DFT results

| compound | symmetry | theory | result |
|---|---|---|---|
| Li₄Ni(PO₄)₂ | P2₁/c | r²SCANh | E_g (r2SCANh) 4.23 eV; E_g,dir − E_g (r2SCANh) 0.00 eV |
| FeAl₈Mo₇O₂₄ | Pm | r²SCANh | E_g (r2SCANh) 0.91 eV |